[r2SCAN + a Boltzmann size-effect model] MoPt2-type WPt2, (111) top surface, current in that plane and perpendicular to [1-10], single crystal with fully diffuse surfaces (remark: not checked against measurements; its bulk resistivity comes from a calculation that missed its lab check): square-wire resistivity at 295 K and 5 nm linewidth = 82.9 μΩ·cm, square-wire resistivity at 295 K and 10 nm linewidth = 59.1 μΩ·cm, square-wire resistivity at 295 K and 20 nm linewidth = 47.1 μΩ·cm